Calculated properties

According to r2SCAN+D3(BJ), P replacing S (PS) (site 2 of 2) in trigonal Zr3S2Se4 (P3m1) (doped with 25% phosphorus) (remark: doubtful) has a net spin moment of the cell of 0.102 μB and a largest spin moment on one atom of 0.042 μB.
At the AM05 level, N replacing S (NS) in trigonal Na2CdSTe (P3m1) (doped with 25% nitrogen) shows a net spin moment of the cell of 1 μB and a largest spin moment on one atom of 0.580 μB.
According to r2SCAN+D3(BJ), N replacing O (NO) (site 1 of 3) in orthorhombic Y3O4Cl (Cmcm) (sublattice concentration 1/16) has a net spin moment of the cell of 1 μB and a largest spin moment on one atom of 0.729 μB.
At the r2SCAN+D3(BJ) level, Ru substituting for Mg in antifluorite Mg2Ge (Fm-3m) (1 in 32) (remark: doubtful) shows a net spin moment of the cell of 2 μB and a largest spin moment on one atom of 1.457 μB.
According to GGA-PBEsol, N substituting for O (site 5 of 5) in Ba2NiTe4O10Cl2 (P-1) (1 in 20) (remark: doubtful: the cell isn't fully relaxed) has a net spin moment of the cell of 3 μB and a largest spin moment on one atom of 1.456 μB.
According to BEEF-vdW, Co replacing Ga (CoGa) in wurtzite gallium(III) phosphide (P63mc) (sublattice concentration 1/18) has a net spin moment of the cell of 1.999 μB and a largest spin moment on one atom of 1.548 μB.
At the r2SCAN+rVV10 level, Cu substituting for Co (site 1 of 2) in Co3B2O6 (Pnnm) (1 in 12) (remark: not the ground state) shows a net spin moment of the cell of 34 μB and a largest spin moment on one atom of 2.670 μB.
According to r2SCAN+D3(BJ)-ATM, a neutral F interstitial in Cs3IrF6 (C2/m) (30-atom cell) has a net spin moment of the cell of 1 μB.
At the GGA-PBEsol level, In replacing Ga (InGa) in hexagonal LaCo3Ga2 (P6/mmm) (sublattice concentration 1/12) (remark: doubtful: two programs disagree under PBEsol) shows a net spin moment of the cell of 2.951 μB.
At the Hartree-Fock level, a neutral F vacancy (site 1 of 3) in VB2F8 (C2/m) (33-atom cell) shows a net spin moment of the cell of 10 μB and a largest spin moment on one atom of 2.621 μB.
According to r²SCAN, a neutral Zr antisite on the Sn site (ZrSn) (site 1 of 4) in hexagonal ZrMn6AlSn5 (P-6m2) (39-atom supercell) (remark: doubtful) has a net spin moment of the cell of 41.05 μB.
At the HISS level, P substituting for N (site 1 of 3) in Hf3Cr2C2N3 (R3m) (1 in 12) (remark: doubtful) shows a net spin moment of the cell of 20.73 μB.